DFT results

formula & symmetry & case & theory & remark & result \\
\hline
FeSi-type PtAl & - & Ta-for-Pt substitution, 1-in-32 replacement & SevenNet-0 (machine-learned potential) & - & substitutional energy 2.08 eV \\
FeNi6 & R-3 & - & HSE06 & - & average DOS within approximately ±0.2 eV of the Fermi level 0.319 states/eV per atom; spin polarization ratio near the Fermi energy -36.37 %; maximum site-projected spin moment 3.426 μ_B \\
Sr3Fe2GaO9 & No. 164 & - & MS0 & doubtful: the run may have ended in a false, metastable or unconverged electronic or spin state & average DOS within approximately ±0.4 eV of the Fermi level 0.257 states/eV per atom; spin polarization ratio near the Fermi energy -47.36 %; maximum site-projected spin moment 2.274 μ_B \\
Zr2Zn3 & P4/mbm & neutral Zr vacancy, 30-atom cell, Zr-rich & r2SCAN & - & ΔE_f 3.57 eV \\
SnGe11 & No. 157 & neutral antisite Sn on the Ge sublattice (site 1 of 5), 36-atom supercell, Ge-rich conditions & HSE06 & doubtful: it includes the strain energy of another functional's geometry & ΔE_f -0.21 eV \\
Pd6SnTe2 & No. 189 & I-for-Te substitution, 1-in-6 replacement & AM05 & - & average DOS within approximately ±0.4 eV of the Fermi level 0.417 states/eV per atom \\
hafnium(IV) sulfide (HfS2) & No. 166 & ultrathin sheet, 2L & rVV10 & - & m_e* 0.44 mₑ \\
Zr3MoZn2 & No. 65 & - & HSE06 & - & bulk modulus B_0 118 GPa \\
Ag2SnSe2Te & No. 36 & (010) face, 3.8 Å slab & HSE06 & - & electron affinity χ 3.86 eV \\
CuGa4Al & No. 140 & Ge-for-Al substitution, 1-in-4 replacement & PBEsol & - & substitutional energy 0.43 eV \\
palmierite-type Ba3Nb2O8 & - & Se-for-Nb substitution, 1-in-4 replacement & HSE06 & doubtful & total magnetic moment per cell 1 μ_B \\
permingeatite (Cu3SbSe4) & - & Re-for-Cu substitution (site 2 of 2), 1-in-12 replacement & HSE03 & - & average DOS within approximately ±0.4 eV of the Fermi level 0.257 states/eV per atom \\
NbPd5Al & No. 123 & Cu-for-Pd substitution (11-fold site), 1-in-20 replacement & r2SCAN & - & substitutional energy 1.42 eV \\
Ga3Al5N7As & No. 8 & Mg-for-Ga substitution (site 1 of 3), 1-in-6 replacement & PBEsol & - & average DOS within approximately ±0.4 eV of the Fermi level 0.026 states/eV per atom \\
Ti2MoSb & P4/mmm & (110) surface, 7.2 Å film & r2SCAN & - & average DOS within approximately ±0.2 eV of the Fermi level 0.876 states/eV per atom \\
W2TiMoTe8 & P1 & neutral W vacancy, 24-atom cell & r²SCAN+rVV10 & - & average DOS within approximately ±0.4 eV of the Fermi level 0.637 states/eV per atom \\
HfPdZn4 & No. 191 & Cd-for-Zn substitution, 1-in-24 replacement & optPBE-vdW & doubtful: it includes the strain energy of another functional's geometry & substitutional energy 0.57 eV \\
ordered Cd0.6Hg0.4S0.2Te0.8 & No. 160 & (11-20) face, 6.8 Å slab & HSE06 & - & avg. NN distance r_NN 2.704 angstrom; distance between the top and bottom atomic planes of the slab 5.057 angstrom; min. internuclear distance 2.482 angstrom \\
K2MoO2S2 & C2/c & neutral Mo interstitial, 28-atom cell & HSE06 & - & largest displacement of a host atom 1.522 angstrom \\
KPdH & Cmcm & (100) surface, 8.2 Å film & LDA & doubtful: it includes the strain energy of another functional's geometry & specific surface energy 0.35 J/m² \\
In6Al2N5P3 & No. 8 & neutral N self-interstitial, simulation box of 32 atoms & r2SCAN & - & average DOS within approximately ±0.4 eV of the Fermi level 0.110 states/eV per atom \\
ZrTa2C3 & No. 15 & - & MVS & - & average DOS within approximately ±0.4 eV of the Fermi level 0.261 states/eV per atom \\
Sc8CN3S3 & No. 166 & neutral S vacancy, 30-site supercell, all Δμ = 0 relative to the elemental phases & PBEsol & - & ΔE_f 4.07 eV \\
MgBeSn2As4 & No. 82 & (100) face, 14.4 Å slab & vdW-DF2 & - & ionisation energy 4.93 eV \\
LaRhGe & No. 12 & (001) face, 15.6 Å slab & PBEsol & - & average DOS within approximately ±0.2 eV of the Fermi level 0.515 states/eV per atom \\
La3PdZn & - & (110)-cut slab, slab thickness of about 10 Å, surface indexed in the ordered cell & PBEsol & - & average DOS within approximately ±0.2 eV of the Fermi level 1.024 states/eV per atom \\
InRhO3 & No. 62 & (100) face, 10.8 Å slab & r2SCAN & - & computed band-gap energy 0.68 eV \\
Cd4Zn2S5Te & P1 & Sb substituting for S (site 5 of 5), 1 in 10 & HLE16 & doubtful & total magnetic moment per cell 1 μ_B; maximum site-projected spin moment 0.288 μ_B \\
Sb7PS12 & Pm & - & TM & - & computed band-gap energy 0.75 eV \\
Ba3Pd7In2 & - & (100)-cut slab, film thickness ~14 Å, plane indexed on the ordered lattice, Ga replacing the outermost In atoms & HSE06 & doubtful: a label or description may not fit the structure that was computed & average DOS within approximately ±0.2 eV of the Fermi level 0.379 states/eV per atom \\
CuSn2 & No. 225 & (311) face, 9.6 Å slab & r2SCAN & - & specific surface energy 0.56 J/m² \\
ScCu2Si & No. 63 & - & PBEsol & - & lowest zone-center optical phonon frequency (negative if imaginary) 107.6 cm⁻¹ \\